First-principles data

## (010)-oriented orthorhombic iridium boride Ir3B2 surface (Fdd2), 12.0 Å slab
r²SCAN+SOC results
electron work function: 5.20 eV

## (110)-oriented tetragonal La5CS4 surface (I4/m), 19.3 Å slab
r²SCAN+SOC results
electron work function: 2.28 eV

## Ti4ZnInN2 (P-6m2), S substituting for N, 1 in 8
HSE03 results
electronic DOS in a window of about ±0.4 eV centered on the Fermi energy: 0.371 states/eV per atom

## Pd2AuZn3 (P4/mmm)
GGA-PBEsol results
enthalpy of formation: -0.45 eV per atom

## Mg6Zn2SeS5Te2 (Fmm2)
HSE results
mean separation ⟨d⟩ between sulfur and its 4 closest neighbors: 2.458 Å

## trigonal strontium silver zinc phosphide Sr3Ag2Zn2P4 (P-3m1), Sb_P (3-fold site), 1 in every 12 substituted
r²SCAN results
remark: doubtful
electronic DOS in a window of about ±0.4 eV centered on the Fermi energy: 0.096 states/eV per atom

## Fe2CoB2 (P4/mbm)
r²SCAN results
remark: doubtful; without LO-TO splitting
top zone-centre optical mode: 744 cm⁻¹

## (100)-oriented tetragonal intermetallic TaIr2Ga surface (I4/mmm), 4.0 Å slab
rMS-RPBEl results
electron work function: 4.74 eV

## (101)-oriented tetragonal lanthanum nickel silicide LaNi4Si2 surface (I4/mcm), 5.1 Å slab
GGA-PBEsol results
electron work function: 3.55 eV

## monoclinic gallium aluminum antimonide Ga7AlSb8 (Cm)
r²SCAN results
unit-cell parameter a: 7.514 Å
lattice constant b: 4.339 Å
lattice parameter c: 28.46 Å

## (10-10)-oriented hexagonal intermetallic Ca2Au3Zn6 surface (P-62m), 13.2 Å slab
HSE results
remark: doubtful: it includes the strain energy of another functional's geometry
surface energy per unit area: 0.91 J m⁻²

## FeTi2O5 (Cmcm), (001) surface, 5.0 Å film
HISS results
valence band maximum below the vacuum level: 6.00 eV

## cubic strontium tantalum oxide Sr6TaO8 (Fm-3m)
HSE results
electronic DOS in a window of about ±0.4 eV centered on the Fermi energy: 0.197 states/eV per atom

## Ru, vanadium substitutional, 2.78% V doping
r²SCAN results
unit-cell parameter a: 2.702 Å
lattice parameter c: 4.264 Å
average nearest-neighbor distance at the 12-coordinate dopant site: 2.667 Å
change in average atomic volume: -0.071 %

## 9R-BaRuO3 (R-3m), As substituting for O (site 1 of 2), 1 in 18
WC results
electronic DOS in a window of about ±0.4 eV centered on the Fermi energy: 0.606 states/eV per atom

## hexagonal titanium vanadium carbide Ti2VC (P63/mmc)
r²SCAN+rVV10 results
remark: doubtful: the cell's symmetry or starting geometry may have kept it from a lower structure
electronic DOS in a window of about ±0.4 eV centered on the Fermi energy: 0.941 states/eV per atom

## monoclinic Mo2Se3Te (Pm), neutral Se_Te, 24-site supercell
r²SCAN+D3(BJ) results
electronic DOS in a window of about ±0.4 eV centered on the Fermi energy: 0.258 states/eV per atom

## monoclinic RbGeBr2I (P21/m), neutral I_Ge, 30-site supercell
HSE results
mean radial displacement of the defect's first coordination shell (positive outward): 0.188 Å
max. displacement of host atoms: 2.054 Å

## intermetallic VCu2, (101) thin film, film thickness ~10 Å, {331}-oriented with respect to the parent cubic axes
PBEsol+DMFT results
theoretical energy band gap: 0.00 eV

## (10-11)-oriented rhombohedral intermetallic AuCu2Sn4 surface (R-3m), 11.2 Å slab
GGA-PBEsol results
electronic DOS in a window of about ±0.2 eV centered on the Fermi energy: 0.445 states/eV per atom

## trigonal InGa2PAs2 (P3m1)
r²SCAN results
unit-cell parameter a: 4.043 Å
lattice parameter c: 20.13 Å

## Rb2AcLaS4 (P2/m), P substituting for S (next to 2 Ac, 1 La and 3 Rb), 1 in 16
DD-RSH-CAM results
remark: doubtful
theoretical largest Eg near the Fermi energy: 2.040 eV

## rhombohedral Ti2V2C3N (R-3m), neutral N_i, 32-atom cell, chemical potentials of the pure elements
PET-OMat-S (machine-learned potential) results
defect formation energy: 3.81 eV

## Ba5Pb3O8 (I4mm)
rev-vdW-DF2 results
enthalpy of formation: -2.16 eV per atom